Mg5Zn7Ge6O24 [P1] by hybrid DFT (HSE06) (remark: doubtful: it includes the strain energy of another functional's geometry) -> enthalpy of mixing ΔH_mix from the R-3 end members Zn2GeO4 and Mg2GeO4 -2.557 meV/atom